DFT results

[Bi(H2O)8]^3+ + HPO4^2- = [Bi(H2PO4)(OH)(H2O)4]^+ + 3 H2O (aqueous), ligand, in any protonation state: phosphate / r²SCAN-D4/SMD//B3LYP-D4 with no outer waters (remark: the same calculation in ωB97M-V/SMD missed its lab check; the method's mean absolute error on like measurements is 8.8 log units) / log10 K_assoc at T = 25 °C 22.2
the aqueous equilibrium [Zn(C2H4NO2)(H2O)4]⁺ + C2H4NO2⁻ ⇌ [Zn(C2H4NO2)2(H2O)2] + 2 H2O, ligand, in any protonation state: glycinate / PBE0-D3(BJ)/SMD//B3LYP-D4 with no outer waters (remark: the same calculation in ωB97M-V/SMD missed its lab check; the method's mean absolute error on like measurements is 8.8 log units) / log10 K_assoc at T = 25 °C 11.5
reaction of [Au(H2O)4]³⁺ with C2H3N3 in water to yield [Au(C2H3N3)(H2O)3]³⁺ and H2O, ligand, in any protonation state: 1,2,4-triazole / ωB97M-V/SMD//B3LYP-D4 with 12 explicit outer waters (remark: this method missed its lab check; the method's mean absolute error on like measurements is 1.8 log units) / log10 K_assoc at T = 25 °C 8.9 / ΔrG⦵(25 °C) -50.9 kJ mol⁻¹
reaction of [Co(NH3)4(H2O)2]³⁺ with NH3 in water to yield [Co(NH3)5(H2O)]³⁺ and H2O / PBE0-D3(BJ)/SMD//B3LYP-D4 with no outer waters (remark: the same calculation in ωB97M-V/SMD missed its lab check; the method's mean absolute error on like measurements is 8.8 log units) / log10 K_assoc at T = 25 °C 9.6
binding of Cl⁻ to [GeCl5(H2O)]⁻ in water to give [GeCl6]²⁻ and H2O / LC-ωPBE-D3(BJ)/SMD//B3LYP-D4 with no outer waters (remark: the same calculation in ωB97M-V/SMD missed its lab check; the method's mean absolute error on like measurements is 8.8 log units) / log10 K_assoc at T = 25 °C 1.9
aqueous equilibrium [Al(H2O)6]³⁺ + C6H5O7³⁻ ⇌ [Al(C6H5O7)(H2O)3] + 3 H2O, ligand, in any protonation state: citrate / r²SCAN-D4/SMD//B3LYP-D4 with no outer waters (remark: the same calculation in ωB97M-V/SMD missed its lab check; the method's mean absolute error on like measurements is 8.8 log units) / log10 K_assoc at T = 25 °C 35.1
binding of the C2H3O2⁻ anion to [Cu(H2O)6]²⁺ yielding [Cu(C2H3O2)(H2O)5]⁺ + H2O in water, ligand, in any protonation state: acetate / ωB97M-V/SMD//B3LYP-D4 with 12 explicit outer waters (remark: this method missed its lab check; the method's mean absolute error on like measurements is 1.8 log units) / log10 K_assoc at T = 25 °C 2.7 / ΔrG⦵(25 °C) -15.5 kJ mol⁻¹
equilibrium [TiF3(H2O)3](aq) + F⁻(aq) ⇌ [TiF4(H2O)2]⁻(aq) + H2O / LC-ωPBE-D3(BJ)/SMD//B3LYP-D4 with no outer waters (remark: the same calculation in ωB97M-V/SMD missed its lab check; the method's mean absolute error on like measurements is 8.8 log units) / log10 K_assoc at T = 25 °C 13.4
reaction of [Fe(NH3)3(H2O)3]³⁺ with NH3 in water to yield [Fe(NH3)4(H2O)2]³⁺ and H2O / LC-ωPBE-D3(BJ)/SMD//B3LYP-D4 with no outer waters (remark: the same calculation in ωB97M-V/SMD missed its lab check; the method's mean absolute error on like measurements is 8.8 log units) / log10 K_assoc at T = 25 °C 5.4
binding of F⁻ to [MoF4(H2O)2]⁻ in water to give [MoF5(H2O)]²⁻ and H2O / r²SCAN-D4/SMD//B3LYP-D4 with no outer waters (remark: the same calculation in ωB97M-V/SMD missed its lab check; the method's mean absolute error on like measurements is 8.8 log units) / log10 K_assoc at T = 25 °C 11.6
binding of the C4H4NO2⁻ anion to [Zn(H2O)6]²⁺ yielding [Zn(C4H4NO2)(H2O)5]⁺ + H2O in water, ligand, in any protonation state: succinimidate / ωB97M-V/SMD//B3LYP-D4 with no outer waters (remark: this method missed its lab check; the method's mean absolute error on like measurements is 8.1 log units) / log10 K_assoc at T = 25 °C 9.5 / ΔrG⦵(25 °C) -54.3 kJ mol⁻¹
reaction of [Bi(NH3)4(H2O)4]³⁺ with NH3 in water to yield [Bi(NH3)5(H2O)3]³⁺ and H2O / PBE0-D3(BJ)/SMD//B3LYP-D4 with 12 explicit outer waters (remark: the same calculation in ωB97M-V/SMD missed its lab check; the method's mean absolute error on like measurements is 2.2 log units) / log10 K_assoc at T = 25 °C -0.2
the aqueous equilibrium [Sc(H2O)7]³⁺ + C3H2O4²⁻ ⇌ [Sc(C3H2O4)(H2O)4]⁺ + 3 H2O, ligand, in any protonation state: malonate / PBE0-D3(BJ)/SMD//B3LYP-D4 with 12 explicit outer waters (remark: the same calculation in ωB97M-V/SMD missed its lab check; the method's mean absolute error on like measurements is 2.2 log units) / log10 K_assoc at T = 25 °C 16.2
reaction [CuF(H2O)5]⁺ + F⁻ ⇌ [CuF2(H2O)4] + H2O in aqueous solution / PBE0-D3(BJ)/SMD//B3LYP-D4 with 12 explicit outer waters (remark: the same calculation in ωB97M-V/SMD missed its lab check; the method's mean absolute error on like measurements is 2.2 log units; a structure keeps a stray imaginary mode) / log10 K_assoc at T = 25 °C -1.4
binding of Cl⁻ to [BiCl4(H2O)2]⁻ in water to give [BiCl5(H2O)]²⁻ and H2O / LC-ωPBE-D3(BJ)/SMD//B3LYP-D4 with no outer waters (remark: the same calculation in ωB97M-V/SMD missed its lab check; the method's mean absolute error on like measurements is 8.8 log units) / log10 K_assoc at T = 25 °C 4.9
the aqueous equilibrium [Cu(H2O)4]⁺ + I⁻ ⇌ [CuI(H2O)3] + H2O / ωB97M-V/SMD//B3LYP-D4 with no outer waters (remark: this method missed its lab check; the method's mean absolute error on like measurements is 8.1 log units) / log10 K_assoc at T = 25 °C 9.2 / ΔrG⦵(25 °C) -52.5 kJ mol⁻¹
binding of the C2H3O2⁻ anion to [Ni(H2O)6]²⁺ yielding [Ni(C2H3O2)(H2O)5]⁺ + H2O in water, ligand, in any protonation state: acetate / r²SCAN-D4/SMD//B3LYP-D4 with 12 explicit outer waters (remark: the same calculation in ωB97M-V/SMD missed its lab check; the method's mean absolute error on like measurements is 1.9 log units) / log10 K_assoc at T = 25 °C 4.2
substitution equilibrium [Bi(H2O)8]³⁺ + F⁻ ⇄ [BiF(H2O)7]²⁺ + H2O in aqueous medium / ωB97M-V/SMD//B3LYP-D4 with no outer waters (remark: this method missed its lab check; the method's mean absolute error on like measurements is 8.1 log units) / log10 K_assoc at T = 25 °C 21.2 / ΔrG⦵(25 °C) -120.8 kJ mol⁻¹
the aqueous equilibrium [Hg(H2O)6]²⁺ + NO3⁻ ⇌ [Hg(NO3)(H2O)5]⁺ + H2O, ligand, in any protonation state: nitrate / PBE0-D3(BJ)/SMD//B3LYP-D4 with no outer waters (remark: the same calculation in ωB97M-V/SMD missed its lab check; the method's mean absolute error on like measurements is 8.8 log units) / log10 K_assoc at T = 25 °C 1.3
the aqueous equilibrium [Pb(H2O)6]²⁺ + NO3⁻ ⇌ [Pb(NO3)(H2O)4]⁺ + 2 H2O, ligand, in any protonation state: nitrate / ωB97M-V/SMD//B3LYP-D4 with no outer waters (remark: this method missed its lab check; the method's mean absolute error on like measurements is 8.1 log units) / log10 K_assoc at T = 25 °C 1.1 / ΔrG⦵(25 °C) -6.1 kJ mol⁻¹
reaction [Cr(H2O)6]³⁺ + C6H4N3⁻ ⇌ [Cr(C6H5N3)(OH)(H2O)4]²⁺ + H2O in aqueous solution, ligand, in any protonation state: benzotriazole / ωB97M-V/SMD//B3LYP-D4 with 12 explicit outer waters (remark: this method missed its lab check; the method's mean absolute error on like measurements is 1.8 log units) / log10 K_assoc at T = 25 °C 6.4 / ΔrG⦵(25 °C) -36.7 kJ mol⁻¹
the aqueous equilibrium [Pt(H2O)4]²⁺ + C2H3N3 ⇌ [Pt(C2H3N3)(H2O)3]²⁺ + H2O, ligand, in any protonation state: 1,2,4-triazole / LC-ωPBE-D3(BJ)/SMD//B3LYP-D4 with no outer waters (remark: the same calculation in ωB97M-V/SMD missed its lab check; the method's mean absolute error on like measurements is 8.8 log units) / log10 K_assoc at T = 25 °C 13.5
binding of the C2H4NO2⁻ anion to [Mg(H2O)6]²⁺ yielding [Mg(C2H4NO2)(H2O)4]⁺ + 2 H2O in water, ligand, in any protonation state: glycinate / PBE0-D3(BJ)/SMD//B3LYP-D4 with 12 explicit outer waters (remark: the same calculation in ωB97M-V/SMD missed its lab check; the method's mean absolute error on like measurements is 2.2 log units) / log10 K_assoc at T = 25 °C 6.2
aqueous equilibrium [Cr(H2O)6]³⁺ + C2H4O7P2⁴⁻ ⇌ [Cr(C2H4O7P2)(H2O)4]⁻ + 2 H2O, ligand, in any protonation state: 1-hydroxyethane-1,1-diphosphonate / PBE0-D3(BJ)/SMD//B3LYP-D4 with 12 explicit outer waters (remark: the same calculation in ωB97M-V/SMD missed its lab check; the method's mean absolute error on like measurements is 2.2 log units) / log10 K_assoc at T = 25 °C 22.4
binding of Cl⁻ to [NiCl3(H2O)3]⁻ in water to give [NiCl4(H2O)2]²⁻ and H2O / PBE0-D3(BJ)/SMD//B3LYP-D4 with no outer waters (remark: the same calculation in ωB97M-V/SMD missed its lab check; the method's mean absolute error on like measurements is 8.8 log units; a species may have a lower form) / log10 K_assoc at T = 25 °C -0.6
displacement of 2 H2O from [Ca(H2O)9]²⁺(aq) by NH3(aq) to form [Ca(NH3)(H2O)7]²⁺(aq) / ωB97M-V/C-PCM//B3LYP-D4 with no outer waters (remark: the same calculation in ωB97M-V/SMD missed its lab check) / log10 K_assoc at T = 25 °C 2.5
complexation equilibrium [Cu(H2O)4]⁺ + C3H6NO2⁻ ⇄ [Cu(C3H6NO2)(H2O)] + 3 H2O in water, ligand, in any protonation state: β-alaninate / PBE0-D3(BJ)/SMD//B3LYP-D4 with no outer waters (remark: the same calculation in ωB97M-V/SMD missed its lab check; the method's mean absolute error on like measurements is 8.8 log units) / log10 K_assoc at T = 25 °C 12.4
the aqueous equilibrium [GaCl4]⁻ + Cl⁻ ⇌ [GaCl5]²⁻ / ωB97M-V/SMD//B3LYP-D4 with 12 explicit outer waters (remark: this method missed its lab check; the method's mean absolute error on like measurements is 1.8 log units; a species often fell apart among outer waters) / log10 K_assoc at T = 25 °C -5.4 / ΔrG⦵(25 °C) 30.6 kJ mol⁻¹
reaction [Y(H2O)8]³⁺ + H2PO4⁻ ⇌ [Y(H2PO4)(H2O)7]²⁺ + H2O in aqueous solution, ligand, in any protonation state: phosphate / ωB97M-V/C-PCM//B3LYP-D4 with no outer waters (remark: the same calculation in ωB97M-V/SMD missed its lab check) / log10 K_assoc at T = 25 °C 11.7
binding of the NO3⁻ anion to [Pt(H2O)4]²⁺ yielding [Pt(NO3)(H2O)3]⁺ + H2O in water, ligand, in any protonation state: nitrate / ωB97M-V/SMD//B3LYP-D4 with 12 explicit outer waters (remark: this method missed its lab check; the method's mean absolute error on like measurements is 1.8 log units) / log10 K_assoc at T = 25 °C 0.0 / ΔrG⦵(25 °C) -0.2 kJ mol⁻¹
reaction [Cu(H2O)4]⁺ + C2F3O2⁻ ⇌ [Cu(C2F3O2)(H2O)3] + H2O in water, ligand, in any protonation state: trifluoroacetate / ωB97M-V/SMD//B3LYP-D4 with 12 explicit outer waters plus a DLPNO-CCSD(T) correction found without them (remark: the same calculation in ωB97M-V/SMD missed its lab check; the method's mean absolute error on like measurements is 2.3 log units) / log10 K_assoc at T = 25 °C 0.1
association of [Hg(NH3)4]²⁺ and NH3 yielding [Hg(NH3)5]²⁺ in aqueous medium / PBE0-D3(BJ)/SMD//B3LYP-D4 with 12 explicit outer waters (remark: the same calculation in ωB97M-V/SMD missed its lab check; the method's mean absolute error on like measurements is 2.2 log units) / log10 K_assoc at T = 25 °C -0.6